First-principles data

Q: What does PBE0@PBE give for SnPtS₄ (space group P2/m, No. 10) (+0.5% biaxial strain parallel to (100))?
A: The calculated direct band gap is 2.229 eV.

Q: What does PBE0@PBE give for ordered GeS₀.₇₅Se₁.₂₅ (space group C2, No. 5) (-2% biaxial strain parallel to (001))?
A: The calculated direct band gap is 3.517 eV.